Calculated properties

## Y2MnGe4O12 (Cmme)
HSE06 hybrid DFT results
sizes of the largest moments within atomic spheres (Mn): 4.24 μB

## CoMn2V3(PO4)6 (P1)
HSE06 hybrid DFT results
sizes of the largest moments within atomic spheres (Mn): 4.36 μB
sizes of the largest moments within atomic spheres (Co): 2.62 μB
sizes of the largest moments within atomic spheres (V): 0.82 μB